Q: What does r2SCAN give for YSc2InN4 in R3m (-0.75% biaxial strain in the (0001) plane)?
A: The effective mass of electrons is 0.43 m0.

Task: estimate the PBEsol result for C15 ZrV2 in Fd-3m (+2.4% biaxial strain in the (001) plane, other dimensions held).
Answer: wavenumber of the lowest-lying optical phonon at the Brillouin zone centre (negative if imaginary) 60.17 cm⁻¹

Task: estimate the HSE06@PBE result for Al4PSb3 in Pmm2, #25 (+2% biaxial strain in the (001) plane, other dimensions held).
Answer: theoretical smallest direct gap 1.251 eV

Q: What does PBE give for Co4Cu3Al7 in P3m1, #156 (-0.8% uniaxial strain along [11-20])?
A: The magnetization M is 0.23 μB per atom.

Task: estimate the GFN1-xTB (tight binding) result for SnSi4C5 in I-4m2, #119 (+3.38% shear strain between [110] and [001]).
Answer: effective mass of electrons 0.45 m0

Q: What does PBE+U give for Ba5Co2BiO10 in Cm, #8?
A: The a-axis length is 7.916 Å, the cell parameter along the b axis is 7.917 Å, the lattice constant c is 10.50 Å and the angle β between the conventional lattice vectors a and c is 112.1 deg.

Task: estimate the MACE-MPA-0 (machine-learned potential) result for LaNiInGa in Cmmm, #65.
Answer: E_f -0.53 eV atom⁻¹

When ZnSe (F-43m) is measured, the band gap is 2.69 eV (direct).
Q: What does PBE0 give for zinc-blende ZnSe in F-43m, #216?
A: The theoretical smallest direct gap is 3.092 eV.

Q: What does rev-vdW-DF2 give for SnPd4Te5Se5 in P3m1, #156 (-1.5% uniaxial strain along [1-100])?
A: The DOS within ~0.4 eV of EF is 0.498 states/eV per atom, the strain energy per atom is 1.055 meV/atom and the applied uniaxial stress (σ > 0 for tension) is -0.835 GPa.

Task: estimate the PBEsol result for GeSb2Se4 in I-4m2.
Answer: a-axis length 5.641 Å, lattice constant c 11.13 Å, mass per unit volume 5.928 g cm⁻³ and mean nearest-neighbour distance 2.787 Å

Q: What does PET-OMat-S (machine-learned potential) give for Pt3Hg3Mg2 in Pm, #6?
A: The bulk modulus B0 is 45 GPa.

Task: estimate the PBE result for CdZnSSe in P3m1, #156.
Answer: C33 106.7 GPa, C44 17.70 GPa, polycrystalline Poisson's ratio ν (Hill average) 0.330, longitudinal wave velocity of the polycrystalline aggregate 4.039 km s⁻¹, isotropic aggregate VS 2.034 km s⁻¹ and Debye temperature (elastic) 233.1 K